Calculated properties

We ran DFT-PBEsol on Ru$_{2}$Ni$_{2}$SnGeSi$_{2}$ [Pm] (remark: doubtful: it includes the strain energy of another functional's geometry) and found that its energy of mixing from RuNiGeSi and RuNiSnSi in the Pm structure is 47.07 meV/atom.